Si2GeC (P-4m2) by PET-OMAD-S (machine-learned potential) (remark: doubtful: the cell and its end members may not have kept one structure) → excess enthalpy over a mechanical mixture of F-43m SiC and F-43m SiGe 370.7 meV/atom